Computed values

pair of neutral Ru and Tl atoms in vacuum, most stable electronic state found, E = 0 for the dissociated atoms by scalar-relativistic ωB97M-V (remark: not checked against measurements; lacks spin-orbit coupling, which matters here) -> energy relative to the separated atoms at R = 1.8 Å 8.636 eV, energy relative to the separated atoms at R = 2 Å 2.461 eV, energy relative to the separated atoms at R = 2.2 Å -0.149 eV, energy relative to the separated atoms at R = 2.4 Å -1.084 eV